DFT results

compound & theory & Co-I distance (new bond in the first product) [Å] & Co-I Mayer bond order (new bond in the first product) & Hirshfeld charge on the Co in the first product [e] & Al-C distance (new bond in the second product) [Å] & Al-C Mayer bond order (new bond in the second product) & Hirshfeld charge on the Al in the second product [e] \\
\hline
homogeneous gas reaction in which Co(CH2CHCH2)(CO)3 and AlI3 swap ligands to yield CoI(CO)3 and Al(CH2CHCH2)I2 & ωB97X-D3(BJ) & 2.45 & 1.01 & 0.02 & 1.95 & 1.57 & 0.38 \\